Calculated properties

Compound & Space group & Theory & Remark & net magnetization [μB per atom] \\
\hline
trigonal Zn$_{2}$NiRe$_{2}$TeO$_{14}$ & P-31c & HSEsol & - & 0.0 \\
orthorhombic ordered Co$_{3}$Ge$_{0.5}$Si$_{0.5}$ & Pmmn & r2SCAN & - & 1.1 \\
rhombohedral MgNiAl$_{6}$V$_{6}$O$_{24}$(AsO$_{4}$)$_{2}$ & R3 & r2SCAN+rVV10 & - & 0.0 \\
tetragonal Mn$_{3}$FeOs$_{4}$ & P4/mmm & r2SCAN & - & 0.0 \\
monoclinic HfZr$_{4}$N & C2/c & PBEsol & - & 0.0 \\
Ti9C8 & R-3 & r2SCAN & - & 0.0 \\
ReAu5Bi6Sb6 & P-3 & r2SCAN & - & 0.0 \\
cubic Ca$_{3}$PbS$_{4}$ & I4$_{1}$32 & r2SCAN+rVV10 & - & 0.0 \\
monoclinic Na$_{2}$CdSiO$_{4}$ & Pc & r2SCAN & - & 0.0 \\
orthorhombic Sr$_{2}$ZrGeO$_{6}$ & Pnma & r2SCAN & - & 0.0 \\
Pt4Pb & P4/m & PBEsol & - & 0.0 \\
W2Be3Si & Cmcm & r2SCAN & - & 0.0 \\
tetragonal ZrTaCuGeSi$_{2}$Se & P4/nmm & r2SCAN & - & 0.0 \\
orthorhombic Ca$_{2}$HfO$_{4}$ & Pbca & r2SCAN & - & 0.0 \\
Zn8FeGa3O9N3 & P1 & r2SCAN & - & 0.0 \\
orthorhombic Ba$_{8}$Y$_{4}$Cu$_{12}$O$_{25}$ & Cmmm & r2SCAN & - & 0.0 \\
hexagonal NaTa$_{3}$N$_{4}$ & P6$_{3}$/mmc & r2SCAN & the magnetic order is undecided & 0.0 \\
monoclinic ordered Mg$_{0.2}$Zn$_{0.8}$S & P2$_{1}$ & r2SCAN & - & 0.0 \\
orthorhombic Cs$_{3}$SbO$_{4}$ & Pnma & r2SCAN+rVV10 & - & 0.0 \\
cubic nitrogen tetroxide & - & r2SCAN+rVV10 & - & 0.0 \\
orthorhombic CaEr$_{2}$S$_{4}$ (calcium erbium sulfide) & Pnma & r2SCAN & 4f moments left out & 0.0 \\
tetragonal MoReB$_{2}$ & I4$_{1}$md & r2SCAN & - & 0.0 \\
monoclinic Y$_{9}$Co$_{8}$Ga$_{7}$ & Pm & r2SCAN & - & 0.0 \\
rock-salt SnSe & Fm-3m & r2SCAN+rVV10 & - & 0.0 \\
HfTi2O6 & P321 & r2SCAN+rVV10 & - & 0.0 \\
monoclinic La$_{4}$Y$_{2}$O$_{9}$ & C2/m & r2SCAN & - & 0.0 \\
tetragonal BaLaMgAsO$_{6}$ & P4$_{2}$/mmc & r2SCAN & - & 0.0 \\
cubic Mo$_{3}$Pd$_{25}$In$_{4}$ & Fm-3m & r2SCAN & the magnetic order is undecided & 0.1 \\
orthorhombic Ac$_{3}$GaN$_{4}$ & Pnma & r2SCAN+rVV10 & - & 0.0 \\
tetragonal SrCaTeSe & P4/nmm & r2SCAN+rVV10 & - & 0.0 \\
rhombohedral Sc$_{5}$As$_{4}$Se & R3m & r2SCAN & - & 0.0 \\
hexagonal Ti$_{2}$Ta$_{3}$Re$_{3}$N$_{12}$ & P-62m & r2SCAN & the magnetic order is undecided & 0.1 \\